Calculated properties

Formula  System  Method  Remark  ¹⁷O quadrupole coupling constant (C_Q) [MHz]  Quadrupolar asymmetry parameter η_Q
low-density non-crystalline InGaZnO4 (mass density 5.24 g/cm³)  O atom (bonded to 2 Ga and 1 Zn; 2.95 Å from the defect) at an O vacancy holding one H (charge +1; as H on metal; the missing O was bonded to 2 Ga and 1 Zn; nearest metals Ga at 1.8 Å, Zn at 2.0 Å, Ga at 2.7 Å, Zn at 3.1 Å and Zn at 3.6 Å)  r²SCAN  such values missed their lab check; a learned potential made the glass  -5.22  0.73